First-principles data

Q: What does ωB97X-D3(BJ) give for the vapor-phase conversion of ReF6 and AlH(CH3)2 into ReHF5 and Al(CH3)2F by exchange of ligands?
A: The Re-F distance (reacting bond in the first reactant) is 1.82 Å, the Re-F Mayer bond order (reacting bond in the first reactant) is 1.07, the Hirshfeld charge on the Re in the first reactant is 0.92 e, the Al-H distance (reacting bond in the second reactant) is 1.59 Å, the Al-H Mayer bond order (reacting bond in the second reactant) is 0.94 and the Hirshfeld charge on the Al in the second reactant is 0.55 e.

Q: What does ωB97X-D3(BJ) give for the transition state of the gas-phase ligand exchange ReF6 + Al(C2H5)3 → Re(C2H5)F5 + Al(C2H5)2F (doublet path)?
A: The Re-F distance (breaking bond) is 1.92 Å, the Re-F Mayer bond order (breaking bond) is 0.70, the Al-C distance (breaking bond) is 2.02 Å, the Al-C Mayer bond order (breaking bond) is 0.83, the Re-C distance (forming bond) is 3.13 Å and the Re-C Mayer bond order (forming bond) is 0.25.

Task: estimate the ωB97X-D3(BJ) result for the TS for the homogeneous vapor-phase exchange of ligands that converts ReF6 and SiH2Cl2 into ReHF5 and SiHCl2F (via the spin-doublet route).
Answer: Re-F distance (breaking bond) 1.95 Å, Re-F Mayer bond order (breaking bond) 0.73, Si-H distance (breaking bond) 1.54 Å, Si-H Mayer bond order (breaking bond) 0.58, Re-H distance (forming bond) 1.86 Å and Re-H Mayer bond order (forming bond) 0.36